{"compound": "gaseous IrMeF⁺", "system": "singlet, rearranged, cation of: fluoro(methyl)iridium", "method": "r2SCAN-D4//ωB97X-D3(BJ)", "electronic energy of the triplet relative to the singlet [eV]": 0.83}
{"compound": "adsorbate-free Al (111) facet", "system": "C atom (bonded to 3 H and C; one of 2 alike) of intact adsorbed acetylacetone (enol), surface coverage 0.91 nm⁻²", "method": "RPBE ΔSCF on r2SCAN+rVV10 geometries", "remark": "not checked against measurements; the hole is probably overscreened in this small cell", "core-level C 1s binding-energy shift (relative to C bonded to 3 H and C in gaseous Hacac, 1.50 Å from its heavy neighbour, after adding the adsorbate-free surface's work function) [eV]": -1.57}
{"compound": "aqueous reaction H2O + H14Si9 (SMILES [SiH2]1[SiH]2[SiH2][SiH]3[SiH2][SiH]1[SiH2][SiH]3[SiH2]2) → H16OSi9 (SMILES O[SiH]1[SiH2][SiH]2[SiH2][SiH2][SiH2][SiH]([SiH2]1)[SiH2]2)", "system": "1 M undissociated species in pure water, implicit solvent only", "method": "ωB97M-V/C-PCM//B3LYP-D4", "remark": "checked against only a few measurements", "Gibbs energy of reaction at 25 °C [kJ/mol]": -43.9}
{"compound": "gas-phase dissociative electron attachment e⁻ + 2-C5F8 → C2F5 + CF3CC⁻", "system": "parent molecule: octafluoro-2-pentyne", "method": "ωB97M-V//ωB97X-D3(BJ)", "remark": "not checked against measurements", "thermochemical threshold energy at 0 K [eV]": 1.19}